Calculated properties

Task: estimate the PBEsol result for VO<sub>2</sub> (I4/mmm, no. 139).
Answer: DOS within ~0.4 eV of E<sub>F</sub> 0.521 states/eV per atom, DOS spin polarization near E<sub>F</sub> 42.11 % and largest on-site spin moment 0.959 μ_B

Task: estimate the PBE result for a 2D form of WTeSe.
Answer: lowest zone-centre optic mode frequency (negative when imaginary) 135.9 cm-1